Simulation summary

Formula; Space group; Theory; Remark; Result
NbZr₅C₂N₄; P6̄m2, hexagonal; r2SCAN meta-GGA; -; density of states within about 0.4 eV of the Fermi energy 0.238 states/eV per atom
TiMo3Se2Te6; P3m1; rVV10; -; "density of states within about 0.4 eV of the Fermi energy 0.334 states/eV per atom; G_Hill 22.23 GPa; E_VRH 56.23 GPa; C11 109.5 GPa; C12 33.62 GPa; C13 14.63 GPa"
Mg7ZnSn4; P-43m; HLE17; -; density of states within about 0.4 eV of the Fermi energy 0.133 states/eV per atom
YMgPt2Sb2; P-4m2; DFT (PBEsol); -; "density of states within about 0.4 eV of the Fermi energy 0.329 states/eV per atom; G_Hill 46.22 GPa; E_VRH 120.9 GPa; largest normal-mode wavenumber at the simulation cell's Brillouin-zone center 236.0 cm-1; excess enthalpy over a mechanical mixture of F4̄3m MgPtSb and F4̄3m YPtSb 32.11 meV atom⁻¹; ν (Hill average) 0.308"
tungsten(III) oxide; R3̄c, rhombohedral; DFT-LDA; -; density of states within about 0.4 eV of the Fermi energy 0.117 states/eV per atom
Mo₂Ti₂SSe₇; P3m1, trigonal; GFN1-xTB (tight binding); doubtful: it relaxed to a cell whose proportions differ from the given one's by over 8%; density of states within about 0.4 eV of the Fermi energy 0.642 states/eV per atom
Sn₃NbS₈; P3̄m1, trigonal; LDA (VWN); -; density of states within about 0.4 eV of the Fermi energy 0.300 states/eV per atom
Pt₃PdB₂; Pm, monoclinic; r2SCAN meta-GGA; -; "density of states within about 0.4 eV of the Fermi energy 0.246 states/eV per atom; largest normal-mode wavenumber at the simulation cell's Brillouin-zone center 662.9 cm-1; excess enthalpy over a mechanical mixture of Pnnm Pd₂B and Pnnm Pt₂B -18.77 meV atom⁻¹"
Y₄Te₅Se₃; Fmm2, orthorhombic; HSE06 hybrid DFT; -; density of states within about 0.4 eV of the Fermi energy 0.140 states/eV per atom
Pt₄HfSe₉Te; P3m1, trigonal; DFT-LDA; doubtful: it relaxed to a cell whose proportions differ from the given one's by over 8%; density of states within about 0.4 eV of the Fermi energy 0.297 states/eV per atom
ScAlRu2; Fm-3m; DFT (PBEsol); -; "density of states within about 0.4 eV of the Fermi energy 0.935 states/eV per atom; G_Hill 77.15 GPa; E_VRH 203.0 GPa; largest normal-mode wavenumber at the simulation cell's Brillouin-zone center 308.6 cm-1; excess enthalpy over a mechanical mixture of Pm3̄m ScRu and Pm3̄m AlRu 27.08 meV atom⁻¹; ν (Hill average) 0.315"
Ga₃Fe₂Ti₃; P6̄2m, hexagonal; BEEF-vdW; -; density of states within about 0.4 eV of the Fermi energy 0.747 states/eV per atom